Computed values

We ran r²SCAN+U on Li4 O5 W1 in I4 (remark: without LO-TO splitting) and found that its highest phonon wavenumber at q = 0 (without LO–TO splitting) is 801 1/cm.